DFT results

IrPt₃Si₂ (Pmn2₁), (100) slab
functional: r²SCAN
workfunction: 5.12 eV